LiVO2F2 [#109] | r2SCAN+rVV10 | theoretical density: 3.63 g/cm^3 | cohesive energy: 5.18 eV/atom
Th6O3N3Te8 [#115], no spin | r2SCAN+rVV10 | formation energy from the elements: -2.0 eV/atom
Cs3Co2W2Cl13 [Cm] | r2SCAN+U+rVV10 | cell volume per atom: 27 A^3/atom
Fe4Pt9Au3 [#221] | DFT (r2SCAN) | cell volume per atom: 15 A^3/atom
Mn2FeWO6 [#1] | r2SCAN+U | theoretical density: 6.49 g/cm^3 | energy relative to competing phases: 28 meV atom⁻¹
KHo2CuSe4 [Cmcm] | DFT (r2SCAN) (remark: 4f moments left out) | magnetization M: 0.0 μB/atom
TmPd5In4 [#166] | DFT-PBE | formation energy from the elements: -0.6 eV/atom
CrPu2VO6 [#14] | PBE+U | cell volume per atom: 12 A^3/atom